Calculated properties

Compound	Case	Method	Remark	Result
zinc blende AlN with Ca on 4.17% of the cation sites and Si on 4.17% of the cation sites	stress-free, one quasi-random Al44Ca2Si2N48 cell	r2SCAN+rVV10	not checked against measurements	a lattice parameter 4.391 Å
anatase-type TiO2 containing 1 oxygen vacancy and 2 Ti-site Sc for every 8 formula units	energetically preferred among sampled configurations, mechanically free, P1 structure, axes a ≤ b of the anatase parent cell	PBEsol	not checked against measurements; the anatase cell is probably only metastable; the anatase cell is partly reconstructed	unit cell parameter a 3.501 Å; cell length b 3.698 Å; cell length c 10.617 Å; formula-unit volume 33.27 Å^3; maximum deviation of the cell angles from 90° 14.1 degrees